| Compound | Symmetry | System | Functional | Remark | Result | experiment |
|---|---|---|---|---|---|---|
| cubic Cd₃Te₄Zn | P4̄3m, No. 215 | - | PBE | - | density 5.482 g/cc; mean NN distance 2.764 angstrom; lattice parameter along the a axis 6.515 angstrom; average nearest-neighbor distance at the 4-coordinate Te site 2.823 angstrom | - |
| NbSiC2 | P3m1 | - | PBEsol | - | atomic volume 12 Å³/atom | - |
| hexagonal zinc(II) selenide | - | +1.5% biaxial strain in the (0001) plane, other dimensions held | MS2 | - | directionally averaged hole effective mass (harmonic mean) 0.290 m₀; strain energy 4.338 meV atom⁻¹; mean biaxial stress (tension positive) 2.169 GPa | unstrained ZnSe (zincblende, F-43m): hole mass 0.6 m_e |
| hexagonal Ba₂Se₃Te₃Ti₂ | P6̄m2, No. 187 | - | PBEsol | - | DOS near E_F (about ±0.2 eV) 0.430 states/eV per atom | - |
| monoclinic Ge₂SiSn | Pm, No. 6 | Pm order with 44% unlike pairs | PET-MAD-S 1.6 (machine-learned potential) | - | E − E(Pm order, 56% unlike pairs) 14.78 meV atom⁻¹ | - |
| cubic dimercury dichloride | Fm3̄m, No. 225 | - | PET-OMat-S (machine-learned potential) | doubtful: it includes the strain energy of another functional's geometry | enthalpy of formation -0.3 eV/atom | HgCl (tetragonal, I4/mmm): formation enthalpy -132.6 kJ/mol (298 K) |
| monoclinic AlN₆Sc₅ | C2/m, No. 12 | - | SevenNet-0+D3(BJ) (machine-learned potential) | - | shear modulus (VRH average) 115.7 GPa; aggregate Young's modulus Y (VRH) 296.0 GPa; isotropic Poisson ratio (VRH) 0.279; polycrystalline longitudinal sound velocity 9.311 km s⁻¹; v_t (polycrystal) 5.157 km s⁻¹; Θ_D (elastic) 776.7 K | - |
| paraelectric LN | - | at 4 GPa | HSE06@PBE | - | calculated lowest direct bandgap 4.663 eV | LiNbO3 (R3c) at ambient pressure: smallest direct gap 3.9 eV (single crystal, 298 K, direct transition) |